Computed values

tetragonal ordered Ag<sub>3</sub>Zn<sub>0.5</sub>Mg<sub>0.5</sub> (#123)
functional: PET-OMAD-S (machine-learned potential)
elastic constant C44: 51.39 GPa

hexagonal TiWCS (#187)
functional: PET-OMat-S (machine-learned potential)
elastic constant C44: 70.36 GPa